Within DD-PBE0 on HSE06 geometries, Be on B's site next to a vacancy of N in BN (F-43m) (charge -1, spin 1/2, about Cs symmetry) is found to have a net spin magnetization summed over all B sites of 0.81 electrons, a net spin magnetization summed over all Be sites of 0.04 electrons and a net spin magnetization summed over all N sites of 0.15 electrons.